[r2SCAN] Sc2IrPd3Ge4 (P-4m2): ⟨V_Bader⟩(Sc) = 12.2 Å³, ⟨V_Bader⟩(Pd) = 20.2 Å³, ⟨V_Bader⟩(Ir) = 20.5 Å³, ⟨V_Bader⟩(Ge) = 16.6 Å³